{"formula": "c-elemental silicon", "case": "carbon-zinc pair (C_Si–Zn_Si), charge -1, Cs but nearly C3v symmetry, local vibrational mode: the 3rd highest of 3", "xc": "DFT (r2SCAN)", "proportion of the vibrational mode's kinetic energy localised on the carbon of the defect": 0.62, "fraction of the mode's kinetic energy on a Si atom 1.94 Å from the defect's C atom (largest fraction among 3 such atoms)": 0.06, "kinetic energy fraction of the mode localized on the 2nd largest contributor of the 3 Si neighbors at 1.94 Å from the defect C": 0.06, "3rd highest kinetic energy distribution (KED) fraction among the 3 silicon atoms 1.94 Å from the defect's carbon": 0.06, "angle between ⟨111⟩ and the displacement of the defect C atom [degrees]": 1}
{"formula": "wurtzite GaN", "sg": "P63mc", "case": "interstitial N next to interstitial N, charge +2, Cs symmetry, local vibrational mode: the 3rd highest of 8 found about its light atoms, mainly a stretch of N-N", "xc": "DFT (r2SCAN)", "remark": "the defect has a further local mode, which wasn't calculated", "KE(N)/KE(mode) for one of the defect's two N atoms": 0.45, "fractional contribution to the kinetic energy of the mode from one nitrogen atom located 1.36 Å from the defect nitrogen": 0.38, "fraction of the mode's kinetic energy on the other of the two defect N atoms": 0.08, "fractional contribution to the kinetic energy of the mode from one nitrogen atom located 1.34 Å from the defect nitrogen": 0.07, "vibration angle from the c-axis for one of the two defect N atoms [degrees]": 68}